DFT results

NiAs-type SnCu, -1.2% (10-10) biaxial strain; LAK; density of states within about 0.2 eV of the Fermi level: 0.305 states/eV per atom; mean Fermi velocity: 11.86 10⁵ m/s
Ni2STe [P-4m2]; r2SCAN-L; density of states within about 0.2 eV of the Fermi level: 0.931 states/eV per atom; mean Fermi velocity: 3.175 10⁵ m/s
tetragonal Ti3Ir2Pt [P4/mmm], +2.4% (001) biaxial strain; AM05; density of states within about 0.2 eV of the Fermi level: 1.093 states/eV per atom; energy relative to the unstrained cell: 16.22 meV/atom; mean in-plane stress, positive in tension: 5.863 GPa
Ag3CuNi2Sn2 [Amm2]; LAK; density of states within about 0.2 eV of the Fermi level: 0.434 states/eV per atom
MgY2Cu [P4mm], on the lattice of MgY2Ag; LAK; density of states within about 0.2 eV of the Fermi level: 1.189 states/eV per atom; mean Fermi velocity: 2.866 10⁵ m/s; largest spin moment on one atom: 0.000 μB
ScCo3B2 [P6/mmm]; PBEsol+SOC; density of states within about 0.2 eV of the Fermi level: 0.531 states/eV per atom
tetragonal W2GaP [P4mm], in the W2SiP lattice; HSEsol; density of states within about 0.2 eV of the Fermi level: 0.210 states/eV per atom; mean Fermi velocity: 3.928 10⁵ m/s
CrB-type scandium monosilicide [Cmcm], uniaxially strained by -3% along [010]; r²SCAN; density of states within about 0.2 eV of the Fermi level: 0.482 states/eV per atom; mean Fermi velocity: 4.632 10⁵ m/s; energy relative to the unstrained cell: 12.99 meV/atom; uniaxial stress, positive in tension: -7.874 GPa